Calculated properties

HfTiMo2O10 [P-1, No. 2]
functional: r²SCAN
unit-cell edge length a: 5.604 Å
unit-cell parameter b: 5.766 Å
c lattice constant: 7.533 Å
mass density: 4.497 g cm⁻³
average distance from each atom to its closest neighbor: 1.794 Å
shortest Hf–X distance (X in the first shell): 2.002 Å